With DD-PBE0 on HSE06 geometries, we obtain for H_i-Sc_Hf in m-HfO2 (charge -1, spin 1/2, about C1 symmetry, nucleus: Sc with 7 O at 2.10 to 2.23 Å and 1 H at 2.38 Å, part of the defect, 4.14 Å from the atom with the most spin) (remark: not checked against measurements; this charge is never the stable one) a scandium-45 quadrupole coupling constant (QCC) of 5.40 MHz.
Calculations on Sc_Al in corundum (Al2O3) (charge -1, spin 1/2, about C1 symmetry, nucleus: Sc with 6 O at 2.04 to 2.19 Å, part of the defect and with the most spin) with HSE06 (remark: not checked against measurements) yield a scandium-45 quadrupole coupling constant (QCC) of 10.3 MHz and a quadrupolar asymmetry parameter ηQ of 0.33.
With DD-PBE0 on HSE06 geometries, we obtain for Ti_Al-Sc_Al in wurtzite AlN (P63mc, #186) (charge -1, spin 1, about Cs symmetry, nucleus: Sc with 4 N at 2.05 to 2.09 Å, part of the defect, 2.85 Å from the atom with the most spin) (remark: not checked against measurements) a scandium-45 quadrupole coupling constant (QCC) of 8.88 MHz.
Calculations on Ti_Si-Sc_Si in 4H-SiC (4H polytype, charge 0, spin 1/2, on the quasi-cubic site of Si and the quasi-cubic site of Si, about C1 symmetry, nucleus: Sc with 4 C at 2.08 to 2.17 Å, part of the defect, 2.17 Å from the atom with the most spin) with r²SCAN on HSE06 geometries (remark: not checked against measurements) yield a scandium-45 quadrupole coupling constant (QCC) of -14.9 MHz.